formula	space group	system	theory	result
Bi₂Te₃	-	nanosheet, bilayer, one layer rotated by 180°, Te directly above Te	HSE06	electron affinity 4.23 eV
Zn₂SSe	Pmc2₁, orthorhombic	-	HSE06@PBE	calculated energy band gap 2.60 eV